Compound, Case, Functional, Remark, C_Q(¹⁷O) [MHz], EFG tensor asymmetry
amorphous InGaZnO4, "O atom (bonded to 1 In and 2 Ga at 1.87 to 2.15 Å), pristine, quenched model 1", r2SCAN meta-GGA, such values missed their lab check; a learned potential made the glass, 5.50, 0.34